Q: What does r2SCAN give for Zr on In's site in wurtzite InN (P63mc) (charge +1)?
A: The Zr displacement from the ideal lattice site is 0.02 Å.